With Boltzmann equation in r2SCAN, we obtain for orthorhombic Cu₂GeTe₂Se [Cmc2₁, No. 36] a share of the lattice thermal conductivity that is tunnelling between modes at 300 K by the Boltzmann equation in r2SCAN of 2.32 % and a mean width of the phonons, as a share of their frequency, in r2SCAN at 300 K of 1.6 %.
Calculations on double perovskite Ba2ScTaO6 [Fm-3m] with Boltzmann equation in r2SCAN yield a share of the lattice thermal conductivity that is tunnelling between modes at 300 K by the Boltzmann equation in r2SCAN of 4.90 %, a ratio of the best direction's lattice thermal conductivity to the worst's at 300 K by the Boltzmann equation in r2SCAN of 1.00, a lattice thermal conductivity in r2SCAN at 300 K in the worst direction of 7.53 W/(m K), a mean width of the phonons, as a share of their frequency, at 300 K by the Boltzmann equation in r2SCAN of 1.79 % and a mean lattice thermal conductivity at 300 K by the Boltzmann equation in r2SCAN of 7.53 W/(m K).